First-principles data

r2SCAN+rVV10 gives one adsorbed F atom on the bare (110) surface of GaAs a minimum adatom–Ga distance at the TS of the lowest-barrier hop of 2.07 Å, a z<sub>TS</sub> − z<sub>top</sub>(clean) for the lowest-barrier hop of 0.37 Å, an atoms-in-molecules (AIM) charge at the saddle point of the minimum-barrier hop of -0.79 e and a Hirshfeld spin moment (absolute value) of the diffusing adatom at the top of the lowest hopping barrier of 0.00 μ_B.